First-principles data

Formula  System  Functional  Remark  Pd 3d5/2 binding energy (referenced to the Fermi level, calibrated to one measured line) [eV]  EB(Pd 3d5/2) − EB(substrate Pd 3d5/2) [eV]
bare Pd(111)  surface Pd atom (bonded to 9 Pd, and to Cl of the adsorbate; 0.1 Å above the adsorbate-free surface's top heavy atom; one of 6 alike) beside the adsorbed product of the step TiCl4 → TiCl3* + Cl*, coverage 0.95 per nm²  PBEsol ΔSCF on r2SCAN+rVV10 geometries  its lab check passed, but had no case like this; the product may have lower forms  334.86  -0.23